LAK with a full core hole on r2SCAN geometries predicts that an O atom (neighbours Ga at 1.89 Å (which has 4 O), Ga at 1.95 Å (5 O), In at 2.11 Å (6 O)) in amorphous In-Ga oxide (In:Ga = 2:1) (defect-free, quenched sample 8, 1 eV broadening, energy scale calibrated to ZnO's measured peak) (remark: not checked against measurements; a learned potential made the glass) has an O K-edge XANES peak height (absolute cross section, peak 1 of 2) of 1.21 Mb and a cross section at the 2nd of 2 maxima in the O K-edge NEXAFS of 0.37 Mb.
r2SCAN with a full core hole predicts that an O atom (of a hydroxyl; neighbours Ga at 1.85 Å (which has 4 O), Ga at 1.88 Å (4 O); H at 1.028 Å; 1.03 Å from the defect) at interstitial H (charge +1; as a hydroxyl; nearest metals Ga at 2.4 Å, Ga at 2.5 Å, Ga at 2.5 Å, Zn at 2.6 Å and Zn at 2.7 Å) in amorphous gallium zinc oxide with an atomic Ga:Zn ratio of 1:1 (broadened by 1 eV, energy scale aligned to the experimental peak of ZnO) (remark: not checked against measurements; a learned potential made the glass) has an O K-edge XANES peak height (absolute cross section, peak 1 of 2) of 1.09 Mb and a cross section at the 2nd of 2 maxima in the O K-edge NEXAFS of 1.59 Mb.
r2SCAN with a full core hole predicts that an O atom (neighbours Zn at 2.04 Å (which has 4 O), Zn at 2.06 Å (4 O), Zn at 2.07 Å (4 O), In at 2.36 Å (6 O), In at 2.52 Å (6 O)) in amorphous In-Zn oxide (In:Zn = 1:5) (defect-free, quenched sample 5, 1 eV broadening, energy scale calibrated to ZnO's measured peak) (remark: not checked against measurements; a learned potential made the glass) has an O K-edge XANES peak height (absolute cross section, peak 1 of 2) of 1.13 Mb and a cross section at the 2nd of 2 maxima in the O K-edge NEXAFS of 1.13 Mb.
LAK with a full core hole on r2SCAN geometries gives an O atom (neighbours Ga at 1.82 Å (which has 4 O), Ga at 1.87 Å (4 O), Ga at 1.99 Å (5 O)) in amorphous In-Ga-Zn-O (In:Ga:Zn = 1:4:1) (pristine structure from quench run 1, 1 eV line broadening, absolute energy scale set by the measured peak of ZnO) (remark: not checked against measurements; a learned potential made the glass) an O K-edge XANES peak height (absolute cross section, peak 1 of 2) of 0.99 Mb and a cross section at the 2nd of 2 maxima in the O K-edge NEXAFS of 1.05 Mb.